formula; space group; theory; calculated band gap [eV]
monoclinic BaSrAg2H6; C2/c; DFT-HSE06; 1.23
SrIn2Sn2; R-3m; DFT-HSE06; 0.00